{"formula": "BaLaAu4", "sg": "I-4m2", "case": "Zn substituting for Au (site 1 of 2), 1 in 20", "xc": "HSE06", "substitution energy [eV]": 0.22}
{"formula": "Sr2Bi2O5", "sg": "P21/m, no. 11", "case": "Mg at the Bi position (site 1 of 2), 1 in every 8 substituted", "xc": "MACE-MPA-0 (machine-learned potential)", "substitution energy [eV]": -0.96}
{"formula": "ScCu6Si2", "sg": "P4/mmm, no. 123", "case": "Lu at the Sc position, 1 in every 4 substituted", "xc": "HSE06", "remark": "doubtful: it includes the strain energy of another functional's geometry", "substitution energy [eV]": -0.22}
{"formula": "MnBi2GeS6", "sg": "R3, no. 146", "case": "Mg at the Bi position (site 1 of 2), 1 in every 6 substituted", "xc": "r2SCAN", "remark": "not the ground state; doubtful: the run may have ended in a false, metastable or unconverged electronic or spin state", "substitution energy [eV]": -1.98}
{"formula": "LaCuIrGe2", "sg": "I-4m2, no. 119", "case": "Rh at the Ir position, 1 in every 5 substituted", "xc": "MACE-MPA-0 (machine-learned potential)", "substitution energy [eV]": -0.42}
{"formula": "chalcopyrite MgSiAs2", "case": "Cu at the Si position, 1 in every 10 substituted", "xc": "N12", "substitution energy [eV]": 2.44}
{"formula": "Hf2TaNbGe2", "sg": "Immm", "case": "Zr substituting for Hf, 1 in 10", "xc": "r2SCAN-L", "remark": "doubtful: it includes the strain energy of another functional's geometry", "substitution energy [eV]": -0.26}
{"formula": "Sr2Mg2SiGe", "sg": "P4mm, no. 99", "case": "Pb at the Mg position, 1 in every 8 substituted", "xc": "PBEsol", "substitution energy [eV]": 1.08}